According to mBEEF, PtTe in P42/mmc has a mean density of states in a window of roughly ±0.2 eV centred on EF of 0.124 states/eV per atom.
According to r2SCAN+D3(BJ), Sc substituting for Ta in double perovskite Sr2AlTaO6 in Fm-3m (1 in 4) (remark: doubtful) has a total spin moment ms of the cell of 2 Bohr magnetons.
At the HSE06 hybrid DFT level, a MgRhZr(001) slab in No. 62 (4.1 Å film) shows a mean density of states in a window of roughly ±0.2 eV centred on EF of 0.607 states/eV per atom.
At the DD-RSH-CAM level, substitutional Sb on the Mg site in akimotoite (MgO3Si) (1 in 14) (remark: doubtful) shows a theoretical largest energy gap near the Fermi level of 3.897 eV. In experiments on undoped MgO3Si (enstatite, Pbca), the band gap is 8.8 eV (300 K, normal-incidence specular reflectance).